the gas-phase reaction Hf(CH3O)(MeCp)2(CH3) + cyclo[OSiH2OSiH2] → Hf(OSiH2OSiH2OCH3)(MeCp)2(CH3) (second reactant: a molecular model of a siloxane ring of two Si; surface modeled: silica) was studied in PW6B95-D3(BJ)//ωB97X-D3(BJ) (remark: not checked against measurements), where its enthalpy change of the reaction at 298 K equals -161.9 kJ/mol.